Simulation summary

When GeSb₂S₄ (R3̄m) is calculated with r²SCAN+rVV10, the formation energy is -0.2 eV per atom.
We ran r²SCAN+rVV10 on the (010) surface plane of Bi₅Pb₄Te₅ (Imm2) and found that its surface energy σ is 0.3 J m-2.
We ran r²SCAN+rVV10 on UMgO₂Cl₄ (C2/m) and found that its calculated band gap is 2.3 eV.
When TaAcO₄ (Pnma) is calculated with r²SCAN+rVV10, the calculated band gap is 3.8 eV.
We ran r²SCAN0 on PbSiC₂ (P3m1) and found that its bandgap calculated with the r²SCAN0 hybrid functional is 2.27 eV.
We ran r²SCAN+rVV10 on C2H6BPO3 (P3) and found that its volume is 10 Å³ per atom.
We ran DFT (r2SCAN) on RbLiMn2As2 (P4/nmm) and found that its formation energy is -0.7 eV per atom.
When interstitial H in HgBe7Te8 (Pm) is calculated with r²SCAN+rVV10, against HSE06's band edges, the donor level below the CBM is 1.44 eV, the acceptor energy level E_A measured from the top of the valence band is 0.23 eV, the depth of the defect's deepest level from the nearer band edge is 0.23 eV and the defect formation energy of interstitial hydrogen in the +1 charge state for E_F at the top of the valence band is 1.63 eV.
When K₂CaH₄F₈ (P4/nnc) is calculated with DFT (r2SCAN), the modulus of rigidity is 15 GPa and the E is 40 GPa.
When Cu4Si4As4SeS3 (Pm) (no spin) is calculated with hybrid DFT (HSE06), the mass density is 4.43 g/cm³.
We ran rev-vdW-DF2 on gold monoiodide (Cmcm) and found that its net magnetization is 0.0 μ_B/atom.
We ran hybrid DFT (HSE06) on AlY₂SiSe₄ (P3̄m1) and found that its volume is 28 Å³ per atom.
We ran DFT (r2SCAN) on AlPt₇ (Fm3̄m) and found that its net magnetization is 0.0 μ_B/atom.
When Ra2P (R-3m) is calculated with r²SCAN+D4, the exfoliation energy per unit area is 31.4 meV Å⁻² and the exfoliation energy without dispersion correction is 28.3 meV Å⁻².
When PtSc₄Sb₄ (P4̄3m) is calculated with DFT (r2SCAN), the weighted surface energy of the Wulff shape is 0.65 J m-2, the Wulff area fraction of the main facet family is 100 %, the equilibrium morphology flatness is 1, the elongation of the equilibrium morphology is 1, the sphericity of the Wulff shape is 0.81 and the formation energy of a 5 nm nanoparticle is -0.927 eV per atom.
When Ba3NTe (Cmcm) is calculated with DFT (r2SCAN), the modulus of rigidity is 11 GPa and the E is 27 GPa.
When InAl3Sb4 (Pmn21) is calculated with DD-r²SCANH with spin-orbit coupling, the calculated band gap is 1.3 eV.
We ran r²SCAN+rVV10 on the (001) surface plane of Ga₂W₃Si₄ (I4/mmm) and found that its workfunction is 3.7 eV.
We ran DFT (r2SCAN) on the (112̄0) surface plane of Al₃OsLu₂ (R3̄m) and found that its surface energy σ is 1.7 J m-2.
We ran DFT (r2SCAN) on the (100) surface of TaAu2 (Immm) and found that its workfunction is 4.8 eV.
We ran DFT (r2SCAN) on a neutral N vacancy in CdScHf2N2 (P63/mmc) (N-rich) and found that its E_f is 4.6 eV.
When H6Si2C2O3 (C2) is calculated with r²SCAN+rVV10, the formation energy is -1.2 eV per atom.
When the (201) surface plane of In₃AsSe₃ (Cm) is calculated with r²SCAN+rVV10, the surface energy σ is 0.6 J m-2.
We ran DFT (r2SCAN) on MoAl3 (Immm) and found that its bulk modulus K is 148 GPa.